Calculations on an O atom (bonded to 3 In and 1 Ga at 1.85 to 2.64 Å) in reduced-density amorphous InGaZnO4 (ρ = 5.24 g cm⁻³) (defect-free, melt-quenched sample 4) with LAK on r2SCAN geometries (remark: such values missed their lab check; a learned potential made the glass; the sign means little, as η is near 1) yield a quadrupole coupling C_Q of ¹⁷O of 2.77 MHz.